With r2SCAN+U, we obtain for FePaF6 (iron protactinium fluoride) [Immm, #71] a Fe spin moment magnitude (with SOC) of 3.50 μ_B, a Pa spin moment magnitude (with SOC) of 0.76 μ_B and a total spin mag. moment incl. SO coupling of 4.94 μB per formula unit.